Computed values

| compound | symmetry | system | method | cell parameter a [angstrom] | average bond length at the dopant site (5 nearest neighbors) [angstrom] | volumetric strain based on volume per atom [%] |
|---|---|---|---|---|---|---|
| copper tin nitride Cu4SnN4 | P-43m, no. 215 | substitutional C on the N site, 25% C substitution | DFT (PBE) | 4.816 | 2.062 | 0.453 |